DFT results

formula, symmetry, method, result
Cs2UI2Br4, I4/mmm, HSE06, maximum absolute site-projected moment within U spheres 1.93 μ_B
Cs₄Nb₃Si₄O₁₇, "C2/m, No. 12", HSE06, maximum absolute site-projected moment within Nb spheres 0.24 μ_B
CoMn₄O₈, "C2/m, No. 12", HSE06, maximum absolute site-projected moment within Mn spheres 4.26 μ_B
BaCu(PO4)Cl, P212121, HSE06, maximum absolute site-projected moment within Cu spheres 0.76 μ_B